DFT results

Crystal & Case & Method & Remark & Ground-state q$_{Bader}$(Cr) [e] & Bader charge of Cr with the core hole (hole charge included) [e] & Bader electrons gained by the adsorbate upon core-hole creation (overestimates the charge transfer) \\
\hline
clean RuAl(110) & Cr atom (bonded to 6 C, and to 2 Al of the surface) of intact adsorbed Cr(CO)6, coverage = 1.00/nm2 & r2SCAN on r2SCAN+rVV10 geometries & at best metastable, as a reacted form is lower & 1.05 & 0.79 & 0.96 \\